DFT results

Ag4Pd5 (I4/mmm), (100) surface, 16.8-Å-thick slab
functional: HSE06
density of states within about 0.2 eV of the Fermi level: 0.376 states/eV per atom

ZrGaAl2 (P4/mmm)
functional: MS-B86bl
density of states within about 0.4 eV of the Fermi level: 0.439 states/eV per atom

CuPt8 (I4/mmm)
functional: r2SCAN
density of states within about 0.4 eV of the Fermi level: 1.217 states/eV per atom
shear modulus (Hill average): 80.18 GPa
Young's modulus (Hill average): 218.2 GPa
elastic constant C11: 378.7 GPa
elastic constant C12: 182.2 GPa
elastic constant C13: 223.2 GPa

NiInSb (F-43m), (110) surface, 8.7-Å-thick slab
functional: HSE06
remark: doubtful: it includes the strain energy of another functional's geometry
surface energy: 0.64 J/m2

InBa2O4 (I4/mmm), (001) surface, 6.6-Å-thick slab
functional: r2SCAN
mean distance to the nearest neighbour: 2.324 Å
distance between the film's outermost nuclei: 4.258 Å
shortest distance between two atoms: 2.114 Å

ζ′-SnAu5
functional: mBEEF
density of states within about 0.4 eV of the Fermi level: 0.261 states/eV per atom

Cu2MgSiSTe3 (Cm), Bi substitutional on Te (Bi_Te) (site 1 of 2), on 1 of 12 sublattice sites
functional: r2SCAN+D4
computed widest gap near the Fermi level: 1.037 eV
computed gap between filled and empty levels: 0.000 eV

Co4ScMgB4 (P4/mmm), neutral Co-on-B antisite defect (Co_B) (site 1 of 2), 40-atom cell, μi = μi(pure element)
functional: r2SCAN+rVV10
defect formation energy: 2.26 eV

Pd2Si5GeP4 (P1)
functional: PET-MAD-S 1.6 (machine-learned potential)
transverse speed of sound in a polycrystal: 3.744 km/s
elastic Debye temperature: 477.4 K

ZnMoO4 (P2/c), W substituting for Mo, 1 in 4
functional: DD-r2SCANH
computed widest gap near the Fermi level: 4.143 eV
computed gap between filled and empty levels: 4.143 eV
observed: undoped ZnMoO4 (wolframite, P2/c): band gap = 3.22 eV

CoTa (Cmcm), (010) surface, 4.1-Å-thick slab
functional: AM05
density of states within about 0.2 eV of the Fermi level: 1.463 states/eV per atom

Ag3Ti3S8 (R-3m)
functional: PET-MAD-S 1.6 (machine-learned potential)
energy of formation: -1.01 eV/atom

ZnCd3Mg2Se6 (Cm), neutral Mg vacancy (V_Mg) (site 1 of 2), 36-atom cell, μi = μi(pure element)
functional: PBEsol
remark: doubtful
defect formation energy: 4.78 eV

Bi2SbGaTe6, sheet
functional: r2SCAN+SOC
remark: doubtful
electron affinity: 4.85 eV

Ir3Ca5O12 (P-62m), Er substitutional on Ca (Er_Ca) (6-fold site), on 1 of 10 sublattice sites
functional: PBEsol
remark: doubtful
net spin moment of the cell: 2.603 μB

Al5Cu2CoRh2 (Amm2), (010) surface, 4.2-Å-thick slab
functional: EV93
net moment: 0.01 μB/atom

Mn2ZrP2 (I4/mmm), (100) surface, 7.6-Å-thick slab
functional: MACE-MPA-0 (machine-learned potential)
surface energy: 1.77 J/m2

Al4In2CdLa (P4/mmm)
functional: HSE06
remark: doubtful: it includes the strain energy of another functional's geometry
energy of formation: -0.12 eV/atom

Pt4HfS4Se6 (C2/m), neutral Se vacancy (V_Se) (site 1 of 3), 30-atom cell, μi = μi(pure element)
functional: r2SCAN+D3(BJ)-ATM+SOC
remark: doubtful: it includes the strain energy of another functional's geometry
defect formation energy: 2.24 eV

InAuTi4C2 (P-6m2)
functional: r2SCAN+SOC
density of states within about 0.2 eV of the Fermi level: 0.652 states/eV per atom

Ni3Pt2Co (Cm), (010) surface, 3.9-Å-thick slab
functional: HSE06
net moment: 1.07 μB/atom

SnIn2ZnSr (I4mm)
functional: r2SCAN
lattice constant a: 4.780 Å
lattice constant c: 11.63 Å
density: 6.268 g/cm³
mean distance to the nearest neighbour: 2.861 Å
shortest distance between two atoms: 2.621 Å

Bi2S2Se (Immm)
functional: rev-vdW-DF2
remark: doubtful
mean electron mass: 0.17 m_e

AlNb2C MAX phase (P63/mmc), Fe substitutional on Al (Fe_Al), doped with 25% iron
functional: mBEEF
density of states within about 0.4 eV of the Fermi level: 0.406 states/eV per atom
spin polarisation near the Fermi level: -4.74 %
net spin moment of the cell: 1.779 μB
largest spin moment on one atom: 2.476 μB

MgScMoO4 (Imma), Ta substituting for Mo, 25% Ta
functional: rev-vdW-DF2
density of states within about 0.4 eV of the Fermi level: 0.370 states/eV per atom

Hg2MgSSe2 (Cmc21), Bi substitutional on Hg (Bi_Hg), on 1 of 12 sublattice sites
functional: SG4
computed widest gap near the Fermi level: 0.616 eV
computed gap between filled and empty levels: 0.000 eV

RhCo (P4mm)
functional: BEEF-vdW
density of states within about 0.2 eV of the Fermi level: 1.395 states/eV per atom
spin polarisation near the Fermi level: -12.66 %
largest spin moment on one atom: 1.718 μB

In2Ga4Te3S3, sheet
functional: HSEsol
computed widest gap near the Fermi level: 2.089 eV
computed gap between filled and empty levels: 2.089 eV

Ta2Ge (Pnma), Si substituting for Ge, 1 in 8
functional: HSE06
substitution energy: -0.59 eV

GaZr2C (R3m), Li substitutional on Ga (Li_Ga), on 1 of 7 sublattice sites
functional: BEEF-vdW
density of states within about 0.4 eV of the Fermi level: 0.525 states/eV per atom

L10 NiCo, (110) surface, 5.1-Å-thick slab
functional: r2SCAN+SOC
net moment: 1.36 μB/atom

Sn2PbS2Se (Cmc21), (001) surface, 8.8-Å-thick slab
functional: r2SCAN
computed band gap: 1.24 eV